Calculated properties

crystal  case  theory  d(H_ads–Rh_surf), shortest [Å]  d(H_ads–Al_surf), shortest [Å]
H* on Cl-precovered, Al/Rh-terminated RhAl(110) (3.0 Cl/nm²)  periodic surface cell of 1.01 square nanometres  rev-vdW-DF2  1.87  1.99